A C atom (in C4H10AlO; bonded to 3 H and Al) of reacted AlMe2(OiPr) (split into C4H10AlFO (with F from the slab, on F) and CH3 (on Si)) on β-Si3N4(0001) with 6.0 F and 6.0 NH per nm² (coverage = 0.67/nm2) was studied in r²SCAN ΔSCF on r²SCAN+rVV10 geometries (remark: not checked against measurements; other products may be lower), where its chemical shift of the carbon 1s binding energy relative to carbon bound to 3 H and Al in dimethylaluminium isopropoxide vapour equals -0.77 eV, its initial-state part of the C 1s shift (relative to C bonded to 3 H and Al in gaseous AlMe2(OiPr)) equals -0.06 eV and its final-state (screening) part of the C 1s shift (relative to C bonded to 3 H and Al in gaseous AlMe2(OiPr)) equals -0.71 eV. An O atom (bonded to 1 Ti at 1.98 Å and 2 Zr at 2.04 to 2.17 Å; 2.5 Å from the defect's centre; 1.9 Å into the monoclinic ZrO2(010) from the electrode's outer plane) at an O vacancy (2.0 Å into the monoclinic ZrO2(010) from the electrode's outer plane) in a stack of monoclinic ZrO2(010) sandwiched between TiN(001) electrodes with an excess of 5.5 O atoms/nm² was studied in r²SCAN ΔSCF (remark: atoms' shifts narrowly missed their lab check; one small model of the interface; includes a wider rearrangement of the stack; atoms move off their sites; the defect has rebonded away from its first site; the oxide's binding energies are probably too high), where its binding energy of the oxygen 1s core level from the Fermi energy, calibrated using one experimental line equals 530.40 eV. Within PBE0-D3(BJ), gaseous GeMe3(CF3) is found to have a shortest Ge-C bond length (center to ligand) of 1.941 Å, a longest Ge-C bond length, centre to ligand of 2.009 Å, an intrinsic atomic orbital charge on the central Ge of 0.97 e and a Q_Bader of the central Ge of 1.61 e. a free-standing (010) film of 6 cation layers cut from polar orthorhombic (Pca21) ZrO2 (polar axis c, at -1.5% biaxial strain, bare) was studied in r²SCAN+rVV10 (remark: not checked against measurements), where its average bond length in cation layer 1 from the surface (averaged over both surfaces) equals 2.089 Å, its average bond length in cation layer 2 from the surface (averaged over both surfaces) equals 2.136 Å and its average bond length in cation layer 3 from the surface (averaged over both surfaces) equals 2.143 Å. Within r2SCAN, N on O's site in amorphous In-Ga-Zn oxide (In:Ga:Zn = 10:1:1) (charge +1, as N bonded to an O, with O bonded to Zn at 2.03 Å, In at 2.11 Å, and N bonded to In at 2.12 Å, In at 2.18 Å, In at 2.36 Å) (remark: a learned potential made the glass) is found to have a d(O–N) of 1.555 Å, a highest local vibrational mode frequency of the defect (harmonic, frozen host) of 720 cm-1, a QTAIM charge of that O atom of -0.89 e and a QTAIM charge of that N atom of -0.88 e. an isolated Al atom dissolved interstitially in a-C:H (H atomic fraction 36%) (averaged over the lowest-energy site in each cell) was studied in r2SCAN (remark: not checked against measurements; the glass is a bond-switching model; an electronic state is unsure; charge or spin leaves the guest in some cells), where its donor level (+1/0) above Ev equals 0.51 eV. An In atom (bonded to 5 O; 3.80 Å from the defect) at an O vacancy (charge +2; the missing O was bonded to 3 In and 1 Ga; nearest metals In at 2.2 Å, In at 2.3 Å, In at 2.4 Å, Ga at 2.4 Å and In at 3.1 Å) in amorphous oxide with a metal composition of In:Ga:Zn = 4:1:1 was studied in LAK on r²SCAN geometries (remark: such values missed their lab check, which had only other elements; a learned potential made the glass), where its ¹¹⁵In C_Q equals -87 MHz. an adlayer of atomic F on Si-terminated PtSi(011) (axes b < a < c) (1.58 nm² cell) was studied in RPBE//rev-vdW-DF2 (remark: not checked against measurements; the surface itself rearranges; may be far too high, as forms that rebuild the surface were set aside), where its E_f per adsorbate at 6.3 nm⁻² (average, referenced to F2(g)) equals -4.10 eV and its E_f per adsorbate at 10.1 nm⁻² (average, referenced to F2(g)) equals -3.61 eV. Within r2SCAN, an O atom (bonded to 4 Zn at 1.95 to 2.04 Å) (the higher in coupling of 2 such) in amorphous InZnO_x (In/Zn = 1/5) (pristine, quenched model 1) (remark: such values missed their lab check; a learned potential made the glass) is found to have a nuclear quadrupole coupling constant C_Q of ¹⁷O of 2.79 MHz and a quadrupole asymmetry parameter η of 0.38. tantalum (Ta) [Im-3m] (compression ∥ [111], all other σij = 0) was studied in r2SCAN (remark: past the first instability in r2SCAN), where its lowest phonon frequency at 10% compressive strain (small-supercell wavevectors, translational modes excluded, negative if imaginary) equals -0.79 THz, its lowest phonon frequency at 12% compressive strain (small-supercell wavevectors, translational modes excluded, negative if imaginary) equals -1.81 THz, its lowest phonon frequency at 20% compressive strain (small-supercell wavevectors, translational modes excluded, negative if imaginary) equals -2.55 THz and its lowest phonon frequency at 30% compressive strain (small-supercell wavevectors, translational modes excluded, negative if imaginary) equals -5.46 THz. As_B in c-boron nitride (q = +1, 1 unpaired spin, defect density 1e20 cm⁻³, without phonon-carrier scattering) was studied in HSE06 (partly with r²SCAN force constants) + T-matrix and Boltzmann transport (remark: the same calculation in r2SCAN missed its lab check on dopants that give free carriers; the defect's scattering is probably a little low; leaves out scattering by the defect's spin or reorientation; from a small supercell, whose images affect the defect strongly), where its mean defect-induced phonon scattering rate at 3 THz equals 0.89 ns⁻¹, its mean defect-induced phonon scattering rate at 4 THz equals 3.6 ns⁻¹, its mean defect-induced phonon scattering rate at 6 THz equals 54 ns⁻¹, its mean defect-induced phonon scattering rate at 8 THz equals 610 ns⁻¹, its mean defect-induced phonon scattering rate at 12 THz equals 120 ns⁻¹ and its mean defect-induced phonon scattering rate at 16 THz equals 120 ns⁻¹. the Al adatom on Al-terminated D023 Al3Zr(110) (lowest-energy termination, no surface reconstruction) was studied in r²SCAN + transition-state theory with r²SCAN vibrations (remark: this method missed its lab check on pure metals' adatoms; uses lower magnetic states in which it wasn't relaxed), where its log10 of the defect diffusivity perpendicular to [-110] in cm²/s at 300 °C equals -12.7, its base-10 logarithm of the surface mass-transport coefficient δD in cm³ s⁻¹ across [-110] at 100 °C, stoichiometric material equals -30.6, its base-10 logarithm of the surface mass-transport coefficient δD in cm³ s⁻¹ across [-110] at 300 °C, stoichiometric material equals -22.9 and its base-10 logarithm of the surface mass-transport coefficient δD in cm³ s⁻¹ across [-110] at 400 °C, stoichiometric material equals -20.7. Within harmonic transition-state theory on optB88-vdW//rev-vdW-DF2, the reaction cyclo[CH(SiI)CHCHCHCH]* → (Cp)* + SiI* on Si-terminated C54-TiSi2(111) (remark: the same calculation in rev-vdW-DF2 missed its lab check on barriers; the surface itself rearranges) is found to have a lg(k_rev/s⁻¹) at 300 °C, site-normalised, unit coverages of 6.6. Within rev-vdW-DF2, Te-site NH substitutional in a freestanding trigonal-prismatic (2H) MoTe2 monolayer (remark: not checked against measurements) is found to have a formation energy when neutral (from N2 gas, H2 gas and solid Te) of -0.34 eV. S_O in m-hafnium oxide (at the O site with 3 Hf neighbors (average distance 2.08 Å), spin moment 1 μB in the +5 charge state and 0 μB in the +4 charge state) was studied in r2SCAN (remark: it has rearranged away from the named sites; one charge is never the lowest (negative U); the same atoms are lower as another defect; an unsure charge correction; one charge would lose its carrier to a band; the host also self-traps holes; from an extrapolated curve; such barriers missed their lab check, and real ones can be far lower), where its Marcus barrier for hole capture in charge state +4 equals 0.46 eV. the gas-phase reaction MoCl5 + Si(OH)(OSiH3)3 → Mo(OH)Cl4 + SiCl(OSiH3)3 (second reactant: a molecular model of a lone silanol; surface modeled: silica) was studied in ωB97X-D3(BJ), where its molar reaction entropy ΔrS at T = 298 K and p = 1 bar equals 10.0 J/(mol K) and its ΣZPE(products) − ΣZPE(reactants) equals -2.3 kJ mol⁻¹.